Computed values

| Compound | Symmetry | experimental value | Functional | Result |
|---|---|---|---|---|
| SiTe | P213, No. 198 | - | r²SCAN+rVV10 | density ρ 5.15 g/cm3; formation energy ΔEcp relative to the most competing phases 342 meV atom⁻¹; atomisation energy per atom 3.38 eV/atom |
| Ba2SiSb2As2 | Fdd2, No. 43 | - | r2SCAN | density ρ 5.06 g/cm3; formation energy ΔEcp relative to the most competing phases 45 meV atom⁻¹; atomisation energy per atom 3.60 eV/atom |
| B2P2O7F2 | C2, No. 5 | - | r2SCAN | density ρ 2.66 g/cm3; formation energy ΔEcp relative to the most competing phases 17 meV atom⁻¹; atomisation energy per atom 5.68 eV/atom |
| Hf2CrCo20B6 | Fm-3m | - | r2SCAN | density ρ 9.35 g/cm3; atomisation energy per atom 5.31 eV/atom; density of states at the Fermi level 0.70 per eV per atom |
| Sr3RuO5 | P4/mbm | - | r2SCAN | density ρ 5.60 g/cm3; formation energy ΔEcp relative to the most competing phases 13 meV atom⁻¹; atomisation energy per atom 5.36 eV/atom; density of states at the Fermi level 0.13 per eV per atom |
| Zn8Si18O47B2 | P1, No. 1 | - | r2SCAN | density ρ 3.00 g/cm3; formation energy ΔEcp relative to the most competing phases 30 meV atom⁻¹; atomisation energy per atom 5.91 eV/atom |
| ferberite (FeWO4) | P2/c | density = 7.51 g/cm³ (ferberite) | r²SCAN+U | density ρ 7.46 g/cm3; formation energy ΔEcp relative to the most competing phases -78 meV atom⁻¹ |
| Pt6TiLa | P4/mmm, No. 123 | - | r2SCAN | density ρ 16.70 g/cm3; formation energy ΔEcp relative to the most competing phases 90 meV atom⁻¹; atomisation energy per atom 6.20 eV/atom; density of states at the Fermi level 0.45 per eV per atom |